First-principles data

With HSE12s, we obtain for the (111) surface of Rh3Ga (space group Pm-3m) (13.1 Å film) (remark: doubtful: it includes the strain energy of another functional's geometry) a surface energy γ of 1.69 J m-2.
Calculations on the (11-20) facet of NiBiTe (space group P3m1, no. 156) (film thickness 12.0 Å) with GGA-PBEsol yield a surface energy γ of 0.77 J m-2.
Calculations on the (110) facet of WTiO4 (space group I41md, no. 109) (film thickness 11.9 Å) with LDA (remark: doubtful: it includes the strain energy of another functional's geometry) yield a surface energy γ of 1.41 J m-2.
Calculations on the (010) facet of Cu2O3 (copper(III) oxide) (space group Fdd2, no. 43) (film thickness 14.9 Å) with GGA-PBEsol yield a surface energy γ of 1.23 J m-2.
Calculations on the (100) facet of HfCo4Ge6 (space group I-42m, no. 121) (film thickness 9.2 Å) with GGA-PBEsol yield a surface energy γ of 1.89 J m-2.
With SG4, we obtain for the (11-20) surface of Ag4Cu3Al (space group R3m) (4.2 Å film) (remark: doubtful: it includes the strain energy of another functional's geometry) a surface energy γ of 1.37 J m-2.
Calculations on the (110) facet of Pt2Ni3Al5 (space group P4/mmm, no. 123) (film thickness 6.3 Å) with HISS (remark: doubtful: it includes the strain energy of another functional's geometry) yield a surface energy γ of 1.55 J m-2.
Calculations on the (110) surface of Tl2Cu2SnSe4 (space group Fmm2) (16.0 Å film) with SOGGA (remark: doubtful: it includes the strain energy of another functional's geometry) yield a surface energy γ of 0.21 J m-2.
Calculations on the (100) surface of Ti2Pt2Pd (space group P4/mbm) (7.3 Å film) with HISS+SOC (remark: doubtful: it includes the strain energy of another functional's geometry) yield a surface energy γ of 2.50 J m-2.
With HSE, we obtain for the (11-20) facet of Cd4ZnSSe4 (space group R3m, no. 160) (film thickness 8.4 Å) a surface energy γ of 0.30 J m-2.
With r²SCAN, we obtain for the (100) facet of MgPb4S4Se (space group Imm2, no. 44) (film thickness 6.1 Å) a surface energy γ of 0.73 J m-2.
Calculations on the (110) surface of Rh5CoAl4 (space group P4/mmm) (8.3 Å film) with r²SCAN yield a surface energy γ of 2.10 J m-2.
With MACE-MPA-0 (machine-learned potential), we obtain for the (110) facet of TiPt2Cu (space group P4/mmm, no. 123) (film thickness 4.6 Å) a surface energy γ of 1.34 J m-2.
Calculations on the (001) facet of Ba2SnTe3 (space group C2/c, no. 15) (film thickness 9.0 Å) with r²SCAN yield a surface energy γ of 0.30 J m-2.
With HSE, we obtain for the (100) facet of Cu2HfS3 (space group P21/m, no. 11) (film thickness 12.1 Å) a surface energy γ of 0.26 J m-2.
Calculations on the (100) facet of Y2Zn2Al (space group P4/mbm, no. 127) (film thickness 13.8 Å) with HSE12 (remark: doubtful: it includes the strain energy of another functional's geometry) yield a surface energy γ of 1.24 J m-2.
With GGA-PBEsol, we obtain for the (110) facet of lautite (CuAsS) (film thickness 3.6 Å) a surface energy γ of 0.59 J m-2.
With HSEsol, we obtain for the (11-20) surface of Mo3RuCo2Si3 (space group P3m1) (3.9 Å film) (remark: doubtful: it includes the strain energy of another functional's geometry) a surface energy γ of 2.38 J m-2.
Calculations on the (110) facet of CaCuBi (space group F-43m, no. 216) (film thickness 11.6 Å) with optB88-vdW (remark: doubtful: it includes the strain energy of another functional's geometry) yield a surface energy γ of 0.83 J m-2.
Calculations on the (010) facet of AgCdInSe3 (space group Cm, no. 8) (film thickness 4.3 Å) with r2SCAN+SOC (remark: doubtful: it includes the strain energy of another functional's geometry) yield a surface energy γ of 0.29 J m-2.
Calculations on the (010) facet of Sc4SbBi3 (space group P2/c, no. 13) (film thickness 8.3 Å) with r²SCAN yield a surface energy γ of 0.95 J m-2.
With optB88-vdW, we obtain for the (11-20) surface of Ir2Co5 (space group R-3m) (3.9 Å film) (remark: doubtful: it includes the strain energy of another functional's geometry) a surface energy γ of 2.91 J m-2.
With SCAN+rVV10, we obtain for the (010) facet of FeAuSb4 (space group P21/c, no. 14) (film thickness 12.8 Å) (remark: doubtful: it includes the strain energy of another functional's geometry) a surface energy γ of 0.81 J m-2.
With GGA-PBEsol, we obtain for the (100) facet of Ti2CuH2 (space group I4/mmm, no. 139) (film thickness 4.7 Å) a surface energy γ of 2.09 J m-2.